Computed values

We ran r²SCAN on SnGe7 [I-42m] and found that its atomic volume is 20 Å³/atom.